DFT results

The (100) surface of CdGe2O5 (P-1) (9.7 Å film) was studied in DFT-HSE06, where its E<sub>surf</sub> equals 1.02 J m⁻².
Within mBEEF, In substituting for Zn in Ta4ZnC2P (P-6m2) (1 in 4) is found to have an average DOS within approximately ±0.4 eV of the Fermi level of 0.323 states/eV per atom.
Within HISS, Al3 Ru5 Ti2 (P2/m) is found to have a theoretical E<sub>gap</sub> of 0.00 eV.
Within r²SCAN+rVV10+SOC, neutral antisite aluminum on the lanthanum sublattice (Al<sub>La</sub>) in Al8 Co1 La2 (P4/mmm) (relative to the pure elements, supercell of 33 atoms) (remark: doubtful: it includes the strain energy of another functional's geometry) is found to have an E<sub>form</sub> of 2.58 eV.
Within DFT-r2SCAN, Lu3Au5 (P-62m) is found to have a Debye temperature derived from elastic moduli of 197.9 K.
A neutral Ti-on-Mo antisite in Ti4MoC4N (R-3m) (40-atom cell, from the pure elements) was studied in DFT-HSE06 (remark: doubtful: it includes the strain energy of another functional's geometry), where its E<sub>form</sub> equals -2.35 eV.
Mg4Cd4S4Te3Se (I4/mmm) was studied in DFT-r2SCAN (remark: doubtful: the cell and its end members may not have kept one structure), where its energy of mixing ΔE<sub>mix</sub> (reference states: MgCdSSe and MgCdSTe, both in space group P4/mmm) equals 7.929 meV/atom.
Substitutional cadmium on the gallium site (Cd<sub>Ga</sub>) (2-fold site) in Ga9 Ni2 Sr1 (P6/mmm) (1 of 18 replaced) was studied in r²SCAN+SOC (remark: doubtful: it includes the strain energy of another functional's geometry), where its ΔE<sub>sub</sub> equals 0.55 eV.
A neutral vacancy on the gold sublattice (V<sub>Au</sub>) (next to 1 Co, 1 Cu and 6 Sn) in Au2 Co1 Cu3 Sn6 (P3m1) (36 atoms per supercell) was studied in HISS, where its average DOS within approximately ±0.4 eV of the Fermi level equals 0.325 states/eV per atom.
Within DFT-PBEsol, Al4 Ga2 Pd3 Ru3 (C2/m) is found to have an atomic volume of 13.7 Å^3/atom.
Within TM, Co2 Ir1 (100) (C2/m) (t<sub>film</sub> = 8.9 Å) is found to have a work function of 5.01 eV.
Ag2 Ga1 Si1 Sr1 (100) (I4mm) (t<sub>film</sub> = 4.4 Å) was studied in DFT-PBEsol (remark: doubtful), where its average DOS within approximately ±0.2 eV of the Fermi level equals 0.447 states/eV per atom.